ScCu9Al2 [C2/m], neutral Cu vacancy (7-fold site), 36-atom cell, from the pure elements
functional: BEEF-vdW
remark: doubtful: it includes the strain energy of another functional's geometry
formation enthalpy: -0.69 eV

Ru5Ir6Co(001) surface [Immm, orthorhombic], t_film = 11.3 Å
functional: DFT (r2SCAN)
avg. NN distance rNN: 2.597 Å
slab thickness d between the centres of the outermost atoms: 9.441 Å
min. internuclear distance: 2.558 Å

Mg2SeTe(11-20) surface [R3m, rhombohedral], t_film = 10.9 Å
functional: HSE12
conduction band minimum below the vacuum level: 3.06 eV

Ga6PAs2Sb3 [Cm, monoclinic], neutral antimony-on-arsenic antisite (site 2 of 2), supercell size: 36 atoms, reference: pure elements
functional: r2SCAN+SOC
remark: doubtful: it includes the strain energy of another functional's geometry
formation enthalpy: 0.59 eV

TiCrN(100) surface [P4/nmm, tetragonal], t_film = 4.4 Å
functional: DFT (r2SCAN)
remark: doubtful
E_vac − EF: 3.76 eV

TaW3Mo4(010) surface [Immm, orthorhombic], t_film = 11.2 Å
functional: hybrid DFT (HSE06)
calculated band gap: 0.00 eV

Y3AuAl3Si2(10-10) surface [P-62m, hexagonal], t_film = 17.9 Å
functional: mBEEF
E_vac − EF: 2.92 eV

NbWGe2Si2(100) surface [C2/m, monoclinic], t_film = 8.1 Å
functional: DFT (PBEsol)
density of states N(E) averaged over approximately EF ± 0.2 eV: 0.567 states/eV per atom